Calculations on a Ga atom (bonded to 4 O; 3.80 Å from the defect) at an O vacancy holding one H (charge +1; as H on metal; the missing O was bonded to 1 In, 1 Ga and 1 Zn; nearest metals In at 2.1 Å, Zn at 2.4 Å, Ga at 3.3 Å, In at 3.5 Å and Zn at 3.7 Å) in low-density non-crystalline InGaZnO₄ (mass density 5.24 g/cm³) with LAK on r²SCAN geometries (remark: such values missed their lab check; a learned potential made the glass; includes a lasting rearrangement of the glass; the sign means little, as η is near 1) yield a ⁷¹Ga C_Q of -13.0 MHz.